Simulation summary

| crystal | space group | case | method | remark | result |
|---|---|---|---|---|---|
| orthorhombic SiSe2 | - | As replacing Si | r²SCAN+rVV10 with HSE06 band edges | - | transition level above valence band (+1/0) 0.70 eV; transition level below conduction band (+1/0) 1.92 eV; transition level above valence band (0/-1) 1.47 eV; transition level below conduction band (0/-1) 1.15 eV |
| ordered CdSe0.25S0.75 | Pmn21, No. 31 | In replacing Cd, Wyckoff site 4b, x = 0.24, y = 0.66, z = 0.98, growth conditions minimizing the defect formation energy | r²SCAN+rVV10 with HSE06 band edges | - | formation energy with Fermi level at valence band top (charge +1) -1.53 eV; formation energy with Fermi level at valence band top (charge 0) 0.49 eV |
| chalcopyrite AgAlSe2 | I-42d, No. 122 | Se self-interstitial | r²SCAN with HSE06 band edges | further charges may be stable | unpaired electrons (charge +1) 1; unpaired electrons (charge 0) 0.00; unpaired electrons (charge -2) 0.00 |
| CsAsSe2 | Pbca | Se vacancy, site 8c at 0.14 0.03 0.42 | r²SCAN+rVV10 with HSE06 band edges | further charges may be stable | unpaired electrons (charge +1) 1; unpaired electrons (charge 0) 0.00 |
| magnesium zinc antimonide (Mg2ZnSb2) | P3m1, No. 156 | (01-11) surface, Sb-terminated, with Zn beneath, from the bulk band edges | r²SCAN | - | ionization potential 5.15 eV |
| lanthanum iridium boride (LaIr3B2) | P6/mmm, No. 191 | (10-10) surface, LaIr-terminated, with B beneath | r²SCAN | - | work function 4.07 eV |
| intermetallic Zr5Pt3 | P63/mcm, No. 193 | (0001) surface, terminated by a half layer of Zr, with Zr3Pt3 beneath | r²SCAN | - | surface energy 1.66 J/m² |
| indium phosphide (InP) | F-43m, No. 216 | Ni diffusing interstitially, zinc-blende, q = +1, unpaired electrons: 1 | r²SCAN | - | migration barrier (in all three dimensions) 0.73 eV |